DFT results

Formula  Space group  Case  Theory  Remark  Result
N2 adsorbed on Ru(0001) precovered with 3.1 Me-amd per nm²  -  1.59 nm² cell, Me-amd: N,N'-dimethylacetamidinate  r2SCAN+rVV10//rev-vdW-DF2  the same calculation in rev-vdW-DF2 missed its lab check on clean surfaces  surface binding energy of the adsorbate, E_b (negative if bound) -0.93 eV
amorphous 2:1:1 indium-gallium-zinc oxide  -  O atom (bonded to 2 Ga and 1 Zn at 1.83 to 2.05 Å), defect-free, quenched sample 8  HSE06 on r2SCAN geometries  such values missed their lab check; a learned potential made the glass  C_Q(¹⁷O) -5.30 MHz
bare Pnma-NiSi(010) (shortest cell edge along b)  -  N atom (bonded to 2 C and Hf, and to Ni of the surface) of intact adsorbed Hf(NEtMe)4, coverage 0.44 per nm²  RPBE ΔSCF on r2SCAN+rVV10 geometries  its lab check passed, but had no case like this; the thin slab distorts; the surface is metastable, as it has a lower form  E_B(N 1s) (E_F = 0, calibrated to one experimental line) 398.74 eV
cubic yttrium oxide  -  calcium–hafnium defect pair (Ca_Y–Hf_Y), in its lowest form at each charge  HSEsol  not checked against measurements  relaxation volume at charge -1, Fermi level at the top of the valence band -2.7 Å3; trace of the relaxation volume tensor for q = -1, E_F at the CBM -7.0 Å3
Si nitride Si-N bond cleavage by H2F3⁻ (Si(NH2)(OH)2-NHSiH3 cluster, aqueous phase)  -  3 further explicit waters, etchant at 1 mol/L, associative path  ωB97M-V/SMD//B3LYP-D4  this method missed its lab check  Gibbs free energy of the product complex relative to the separated reactants at 25 °C -81.6 kJ/mol
polar Pca2₁ phase of HfO2 with 6.25 cat.% Mg and compensating vacancies on 3.12% of O sites  -  (001) film at -2% biaxial strain, one quasi-random Hf30Mg2O62 cell, uniform polarization reversal with oxygen crossing the cation planes, through Pbcm  HSE06 on r2SCAN+rVV10 geometries  -  calculated electronic band gap (at the transition state) 4.9 eV
β-gallium oxide  -  titanium–hydrogen defect pair (Ti_Ga–H_i), charge +1, spin 1/2, on the Ga site with 6 O at a mean 2.00 Å, about C1 symmetry, nucleus: O with 2 Ga at 1.83 to 1.93 Å and 1 Ti at 1.99 Å, 1.99 Å from the atom with the most spin  r2SCAN on HSE06 geometries  -  ¹⁷O quadrupolar coupling constant C_Q -3.73 MHz; Voronoi atomic spin population ρ 0.021 electrons
silicon-I  -  gallium–sulfur defect pair (Ga_Si–S_Si), charge 0, spin 1/2, about C3v symmetry, nucleus: Si with 4 Si at 2.35 to 2.37 Å, 3.78 Å from the atom with the most spin, mean of 6 alike  HSE06  probably depends on the cell's size; the isotropic part lacks core polarization  Fermi-contact hyperfine coupling a for silicon-29 -17.5 MHz; ²⁹Si anisotropic hyperfine parameter b (with A∥ = a + 2b) -0.89 MHz
amorphous In-Zn oxide (In:Zn = 1:2)  -  O atom (bonded to 5 Zn; to 4 Zn without the defect; 2.93 Å from the defect) at an O vacancy holding one H (charge +1; as H on metal; the missing O was bonded to 5 Zn; nearest metals Zn at 1.9 Å, Zn at 2.0 Å, Zn at 2.1 Å, Zn at 2.4 Å and Zn at 2.5 Å)  LAK on r2SCAN geometries  such values missed their lab check; a learned potential made the glass  C_Q(¹⁷O) 2.61 MHz
SiHCl2 adsorbate on tetragonal MoSi2(112) (Si termination) precovered with C6H6 at 1.8 nm⁻²  -  1.65 nm² cell  rev-vdW-DF2  this method missed its lab check on clean surfaces  formation energy (gas-phase references: HCl, SiH4, H2) -2.60 eV
the aqueous cleavage of the Si-Si bond of SiF-Si at a corner of a ten-atom cage cut from silicon and capped with H, as on a (111) face (a cluster model of silicon) by water (helped by H3PO4)  -  3 further explicit waters, etchant at 1 mol/L, an alternative to the lowest path found, associative path  PBE0-D3(BJ)/SMD//B3LYP-D4  this method missed its lab check; rough, as a constrained structure stands in for a saddle  ΔG‡(25 °C, largest rise from reactants or any earlier minimum) 109.7 kJ/mol
monoclinic hafnium oxide  P2_1/c, #14  silicon–yttrium defect pair (Si_Hf–Y_Hf), charge 0, spin 1/2, about C1 symmetry, nucleus: Hf with 7 O at 2.05 to 2.23 Å, 2.16 Å from the atom with the most spin  r2SCAN on HSE06 geometries  a lower, rearranged state exists; the isotropic part lacks core polarization  ¹⁷⁷Hf isotropic hyperfine parameter a_iso -9.91 MHz; ¹⁷⁷Hf anisotropic hyperfine parameter b (A∥ = a + 2b) -0.48 MHz
aqueous conversion of [Sc(C3H3O4)(H2O)5]²⁺ (pentagonal bipyramidal, singlet, ligand bound by 2 carboxyl O, protonated at carboxyl O) to [Sc(C3H3O4)(H2O)6]²⁺ (capped trigonal prismatic, singlet, ligand bound by 1 carboxyl O, protonated at carboxyl O)  -  balanced by liquid water; ligand, in any protonation state: malonate  LC-ωPBE-D3(BJ)/SMD//B3LYP-D4 with no outer waters  not checked against measurements  standard ΔG at 25 °C 17.8 kJ/mol
ligand dissociation step Al(N(CH3)2)2L* → Al(N(CH3)2)L* + N(CH3)2* (L = N,N'-dimethylacetamidinate) on Al/Ru-terminated RuAl(110)  -  Me-amd: N,N'-dimethylacetamidinate  rev-vdW-DF2  this method missed its lab check  forward activation barrier from the adsorbed reactant 0.52 eV; saddle-point energy with respect to the gaseous reactant -2.16 eV
wurtzite gallium nitride  P6_3mc, #186  iron–magnesium defect pair (Fe_Ga–Mg_Ga), charge 0, spin 2, about Cs symmetry, nucleus: Mg with 4 N at 2.02 to 2.14 Å, part of the defect, 3.15 Å from the atom with the most spin  HSE06  the isotropic part lacks core polarization  principal value of A(²⁵Mg) with the lowest magnitude -0.72 MHz; ²⁵Mg A-tensor eigenvalue ranked second by absolute value -0.86 MHz; largest-magnitude ²⁵Mg A-tensor eigenvalue -1.17 MHz
reactant complex for gas-phase abstraction from TiF4 by GeH3 to give TiF3 and GeH3F  -  doublet  ωB97X-D3(BJ)  -  length of the Ti–F bond that is cleaved in the reaction 1.76 angstrom; Mayer bond order of the reaction's scissile Ti–F bond 0.96; Ge-F internuclear distance for the bond formed in going from reactants to products 3.20 angstrom; Ge-F Mayer bond order (bond formed by the reaction) 0.00